Simulation summary

Compound & Space group & Case & Theory & Remark & Result \\
\hline
Ba2Au3Si & Pmm2 & neutral O interstitial, 24-atom cell & r²SCAN & - & largest shift of a host atom 0.923 Å \\
CdLiRbS2 (010) surface & #12 & 4.2 Å slab & PET-OMAD-S (machine-learned potential) & - & surface energy 0.37 J/m² \\
AlGa2Zr6 (10-10) surface & #189 & 19.5 Å slab & r²SCAN & - & surface energy 1.90 J/m² \\
Cd5B3O9Cl & #8 & neutral vacancy on the B sublattice (site 2 of 2), calculated in a cell of 36 atoms & r²SCAN+D4 & - & net spin moment of the cell 1 μB; largest spin moment on one atom 0.366 μB \\
BrCl & Cmcm & neutral H interstitial, 32-atom cell & r²SCAN+D3(BJ) & - & net spin moment of the cell 1 μB; largest spin moment on one atom 0.232 μB \\
V2TiBaO8 & #12 & neutral vanadium on the Ti site, calculated in a cell of 48 atoms & PBEsol & - & net spin moment of the cell 1 μB; largest spin moment on one atom 0.653 μB \\
Sr2Pt2Al3 & C2/m & - & LDA & - & calculated band gap 0.00 eV \\
GaCu2Y2 (010) surface & #15 & 8.1 Å slab & r²SCAN & - & work function 3.39 eV \\
Cr3Nb2C2 & #12 & - & r²SCAN & - & volume 11.0 Å³ per atom \\
Ru2EuP2 & #139 & neutral vacancy on the Eu sublattice, 25-atom cell, μi = μi(pure element) & HSE06 & doubtful: it includes the strain energy of another functional's geometry & formation energy 3.13 eV \\
Sc2TiRh5B2 & P4/mbm & Ta substituting for Sc, 1 in 8 & LDA & doubtful: it includes the strain energy of another functional's geometry & substitution energy 1.79 eV \\
YIrO4 & P21/c & - & SCAN+rVV10 & - & density of states within about 0.4 eV of the Fermi level 0.566 states/eV per atom \\
ordered In0.25Ga0.75P0.25As0.75 & #1 & - & optPBE-vdW & doubtful: it includes the strain energy of another functional's geometry & formation energy -0.29 eV per atom \\
Ca6ZnAl & I4/mmm & (100) surface, 10.5 Å film & PBEsol & - & surface energy 0.60 J/m² \\
Y4RuIr2 & R-3m & (0001) surface, 15.5 Å film & PBEsol+DMFT & - & largest lasting moment of a d shell in the paramagnet 0.099 μB; largest instantaneous moment of a d shell 1.453 μB; mass enhancement of the quasiparticles 1.037 \\
RhCu5 & P4/mmm & - & HISS & - & calculated band gap 0.00 eV \\
CdGe2O5 & #2 & substitutional Au impurity at the Cd site, 1/4 substitution & PBEsol & - & calculated gap between filled and empty levels 0.393 eV \\
Sn6InCu3Au2 & #8 & neutral vacancy on the Sn sublattice (next to 4 Au and 2 Cu), calculated in a cell of 36 atoms & r²SCAN & - & density of states within about 0.4 eV of the Fermi level 0.347 states/eV per atom \\
NiMn2O8 & #147 & two-dimensional structure, 2 ML & HISS & - & ionization energy 9.41 eV \\
Ag2Cu4O7F & P1 & middle pair & r²SCAN & - & density of states within about 0.4 eV of the Fermi level 0.422 states/eV per atom; interaction energy of the pair (negative for attraction) -0.107 eV \\
Cu5Ni2Pt & #55 & - & TM & - & density of states within about 0.4 eV of the Fermi level 0.807 states/eV per atom \\
Ru3ZrC & #221 & substitutional Mo impurity at the Zr site, 1/8 substitution & LDA & doubtful: it includes the strain energy of another functional's geometry & substitution energy 2.79 eV \\
Cu2InAlSe4 & I-42m & (100) surface, 8.5 Å film & HSE06 & - & calculated band gap 1.23 eV \\
Pd2Sn4Sb & R-3m & Cu substituting for Pd, 1 in 8 & r²SCAN & - & density of states within about 0.4 eV of the Fermi level 0.435 states/eV per atom \\